Computed values

tetragonal MnNi9Ge2 [#123] by r2SCAN -> intraband plasma frequency 3.11 eV, vF,rms 2.55 ×10⁵ m/s, ρ0λ product 16.5 ×10⁻¹⁶ Ω m², minimum plasma frequency 3.04 eV, plasma frequency along the direction where it is highest 3.14 eV, resistivity × MFP along the best axis 16.2 ×10⁻¹⁶ Ω m²